Calculations on a 2D slab of AlGa₅Te₃Se₃ with HSEsol (remark: doubtful: it includes the strain energy of another functional's geometry) yield an alloy formation energy referenced to the corresponding Al₂TeSe and Ga₂TeSe sheets of 7.554 meV/atom.